Calculated properties

1. VCrPt$_2$ [P4/mmm, #123]: PET-OMat-S (machine-learned potential) alloy formation enthalpy from the P4/mmm parent compounds VPt and CrPt -46.95 meV/atom